{"formula": "amorphous In-Zn oxide (In:Zn = 2:1)", "case": "O atom (neighbours Zn at 2.03 Å (which has 4 O), In at 2.14 Å (5 O), In at 2.25 Å (6 O), In at 2.29 Å (6 O); 2.67 Å from the defect) at an O vacancy (charge 0; the missing O was bonded to 3 In and 1 Zn; nearest metals In at 1.7 Å, In at 2.2 Å, Zn at 2.3 Å, In at 2.7 Å and Zn at 3.4 Å)", "xc": "r²SCAN with a full core hole", "remark": "such values missed their lab check; a learned potential made the glass; it may ionize in a larger cell", "O K-edge onset energy relative to that of the same atom in the defect-free cell [eV]": 0.02, "defect-induced shift of the same atom's O K-edge absorption centroid [eV]": -0.30}
{"formula": "amorphous InGaZnO4 (cooled at 270 K/ps)", "case": "O atom (of a hydroxyl; neighbours In at 2.15 Å (which has 5 O), In at 2.19 Å (6 O); H at 0.972 Å; 0.97 Å from the defect) at interstitial H (charge +1; as a hydroxyl; nearest metals Zn at 2.6 Å, In at 2.6 Å, In at 2.7 Å, Ga at 3.4 Å and Ga at 3.4 Å)", "xc": "LAK with a full core hole on r²SCAN geometries", "remark": "such values missed their lab check; a learned potential made the glass", "O K-edge onset energy relative to that of the same atom in the defect-free cell [eV]": 2.42, "defect-induced shift of the same atom's O K-edge absorption centroid [eV]": 0.92}